{"compound": "Ir3In2Al", "space_group": "P4/mmm", "method": "DFT-PBEsol", "bulk modulus K [GPa]": 213}